Task: estimate the harmonic transition-state theory on optB88-vdW//rev-vdW-DF2 result for the reaction Ru(CH2CHCH2)2(cod)* + O* → Ru(CH2CHCH2)(CH2CCH2)(cod)* + OH* on Ru(0001) (cod: 1,5-cyclooctadiene) (remark: the same calculation in rev-vdW-DF2 missed its lab check on barriers; a bond is so stretched that an adsorbate may be little more than its pieces).
Answer: log10 of the reverse rate coefficient in s⁻¹ per surface site at 300 °C, for unit coverages of the reacting species -8.8

Q: What does harmonic transition-state theory on RPBE//rev-vdW-DF2 give for the reaction Mo(NH)* → MoN* + H* on Mo/N-terminated β-Mo2N(001)?
A: The log10 of the reverse rate coefficient in s⁻¹ per surface site at 300 °C, for unit coverages of the reacting species is 4.8.

Task: estimate the harmonic transition-state theory on rev-vdW-DF2 result for the reaction Mo(CH2CHCH2)Cp(CO)* → Mo(CH2CHCH2)(Cp)* + CO* on Mo(111) (remark: this method missed its lab check on barriers; a lower minimum than the products' lies just after the saddle).
Answer: log10 of the reverse rate coefficient in s⁻¹ per surface site at 300 °C, for unit coverages of the reacting species 9.8

Task: estimate the harmonic transition-state theory on RPBE//rev-vdW-DF2 result for TiF4(ads) + AlI3(ads) → AlFI3(ads) + TiF3(ads) on Al-terminated γ-TiAl(110) (remark: may include the slab's own magnetism; a reactant or product has no intact minimum).
Answer: log10 of the reverse rate coefficient in s⁻¹ per surface site at 300 °C, for unit coverages of the reacting species -1.0

Q: What does harmonic transition-state theory on rev-vdW-DF2 give for iodine loss from adsorbed SiClI3 (SiClI3* → SiClI2* + I*) on the Si/Ti-terminated C54-TiSi2(131) slab with bulk axes a < b < c (remark: this method missed its lab check on barriers; it probably has a faster way to split; no saddle, as the path falls straight to the products; a reactant or product has no intact minimum)?
A: The log10 of the reverse rate coefficient in s⁻¹ per surface site at 300 °C, for unit coverages of the reacting species is 1.7.

Task: estimate the harmonic transition-state theory on rev-vdW-DF2 result for the MoSi2(112) surface reaction CO2* → CO* + O* (tetragonal structure, Si-terminated slab, 12.1 at./nm² of preadsorbed O) (lateral cell area: 1.24 nm²) (remark: this method missed its lab check on clean surfaces' barriers; the surface itself rearranges; the layer rearranges into a higher form than its reference, and a lower one may exist; the layer has a lower arrangement that the search missed; the barrier may be too high, as the path starts above the reactants' lowest state; may include a further rebuilding of the surface).
Answer: log10 of the reverse rate coefficient in s⁻¹ per surface site at 300 °C, for unit coverages of the reacting species 1.2

Q: What does harmonic transition-state theory on optB88-vdW//rev-vdW-DF2 give for the decomposition of adsorbed Al(acac)I2 to adsorbed Al(acac)I plus one I adatom on the Al/Co termination of CoAl(110) (acac: acetylacetonate) (remark: the same calculation in rev-vdW-DF2 missed its lab check on barriers; a pose with a barely broken bond is lower; the barrier may be far too high, as the path may not begin at the reactant's lowest pose)?
A: The log10 of the reverse rate coefficient in s⁻¹ per surface site at 300 °C, for unit coverages of the reacting species is 1.9.

Task: estimate the harmonic transition-state theory on optB88-vdW//rev-vdW-DF2 result for the reaction Ta(N(CH3)2)5* → Ta(N(CH3)2)4* + N(CH3)2* on N-terminated ε-TaN(10-11) (remark: the same calculation in rev-vdW-DF2 missed its lab check on barriers; no saddle, as the path falls straight to the products).
Answer: log10 of the reverse rate coefficient in s⁻¹ per surface site at 300 °C, for unit coverages of the reacting species -10.0 and log10 of the probability of reaction per surface impingement from the gas at 300 °C 0.0

Q: What does harmonic transition-state theory on optB88-vdW//rev-vdW-DF2 give for hydrogen loss from adsorbed SiH2I2 (SiH2I2* → SiHI2* + H*) on the Ni/Si-terminated NiSi(010) slab with bulk axes b < a < c (remark: the same calculation in rev-vdW-DF2 missed its lab check on barriers; a bond is so stretched that an adsorbate may be little more than its pieces)?
A: The log10 of the reverse rate coefficient in s⁻¹ per surface site at 300 °C, for unit coverages of the reacting species is 6.1.

Task: estimate the harmonic transition-state theory on RPBE//rev-vdW-DF2 result for splitting of Al(CH3)2Br* into co-products Al(CH3)Br* and CH3* on the (110) face of tungsten (remark: a bond is so stretched that an adsorbate may be little more than its pieces; no saddle, as the path falls straight to the products; a reactant or product has no intact minimum).
Answer: log10 of the reverse rate coefficient in s⁻¹ per surface site at 300 °C, for unit coverages of the reacting species 7.9

Q: What does harmonic transition-state theory on rev-vdW-DF2 give for the elementary step CH2N* → CH2* + N* on the Si-terminated (011) surface of PtSi (axes b < a < c) (remark: this method missed its lab check on barriers; the surface itself rearranges; a lower minimum than the products' lies just after the saddle; a much lower path may exist)?
A: The log10 of the reverse rate coefficient in s⁻¹ per surface site at 300 °C, for unit coverages of the reacting species is 3.4.

Task: estimate the harmonic transition-state theory on r2SCAN+rVV10//rev-vdW-DF2 result for Si2H6_ad → 2 SiH3_ad on Co/Si-terminated CoSi2(110) (remark: the same calculation in rev-vdW-DF2 missed its lab check on barriers; it probably has a faster way to split; no saddle was found on the path; a reactant or product has no intact minimum).
Answer: log10 of the reverse rate coefficient in s⁻¹ per surface site at 300 °C, for unit coverages of the reacting species -4.2